Simulation summary

NaMoO3F (space group P21/m) | r2SCAN | cell volume per atom: 13.4 Å3/atom